Computed values

DFT (PBEsol) gives SnSi3O8 [P1] a volume per atom of 17 Å³/atom.

r2SCAN meta-GGA gives MgCr2SnO6 [R3] a ΔHf of -2.3 eV atom⁻¹.

HSE06 hybrid DFT gives orthorhombic AlNi4Y [Cmmm, orthorhombic] a volume per atom of 14 Å³/atom.

PET-OMAD-S+D3(BJ) (machine-learned potential) gives orthorhombic ZnCdMg2O4 [Amm2, orthorhombic] a bulk modulus B of 123 GPa.